Computed values

Crystal; Space group; System; Method; Remark; Result
amorphous In-Ga-Zn oxide (In:Ga:Zn = 2:1:2); -; "Ga atom (neighbours O at 1.83, 1.86 and 1.96 Å; nearest metal Ga at 2.72 Å; 2.26 Å from the defect) with the most spin in its sphere at an O vacancy holding one H (charge 0; as H on metal; the missing O was bonded to 2 Ga and 1 Zn; nearest metals Ga at 1.7 Å, Zn at 1.9 Å, Ga at 2.3 Å, Zn at 3.0 Å and In at 3.4 Å)"; HSE06 on r2SCAN geometries; "not checked against measurements; a learned potential made the glass; it may ionize in a larger cell; this method's Ga and In couplings were 30 to 70% too small in two measured radicals; the isotropic part lacks core polarization; this form is never the stable one in HSE06"; "⁶⁹Ga isotropic hyperfine coupling constant 3103 MHz; smallest-magnitude principal component of the ⁶⁹Ga HFC tensor 3028 MHz; gallium-69 principal hyperfine parameter A of intermediate magnitude 3029 MHz; ⁶⁹Ga hyperfine tensor eigenvalue of greatest magnitude 3252 MHz"
V_In near the Al₂O₃/In₀.₅Ga₀.₅As(110) interface; -; 2.6 Å deep in In₀.₅Ga₀.₅As at the lower interface 2, In₀.₅Ga₀.₅As(110)/Al₂O₃, 4 As neighbours; hybrid DFT (HSE06); one site in one model; "net spin magnetic moment in charge state 0 1 Bohr magnetons; smallest As-As interatomic distance across the vacant site (charge state 0) 2.46 Å; largest local magnetic moment by Hirshfeld analysis, on As, charge state 0 0.34 Bohr magnetons"
gaseous Zn(OEt)2; -; name: diethoxozinc; G0W0@ωB97X-D3(BJ)//ωB97X-D3(BJ); not checked against measurements; "binding energy of occupied level 8, counted from the highest, with levels of like energy grouped 15.2 eV; binding energy of occupied level 9, counted from the highest, with levels of like energy grouped 15.4 eV; binding energy of occupied level 10, counted from the highest, with levels of like energy grouped 16.0 eV; binding energy of occupied level 11, counted from the highest, with levels of like energy grouped 16.1 eV; binding energy of occupied level 12, counted from the highest, with levels of like energy grouped 17.6 eV; binding energy of occupied level 13, counted from the highest, with levels of like energy grouped 17.6 eV"
alpha-tungsten monoboride; I4₁/amd, tetragonal; -; RPBE + Boltzmann transport; the same calculation in r2SCAN missed its lab check; "λ_a at 295 K, electron mean free path from (ρλ)_a/ρ_ph,a 6.11 nm; electron mean free path in the c direction at 295 K, as the ρλ product over the electron-phonon resistivity 6.79 nm; current-weighted electron mean free path along the a axis at 295 K 6.69 nm; current-weighted electron MFP along c at 295 K 7.15 nm"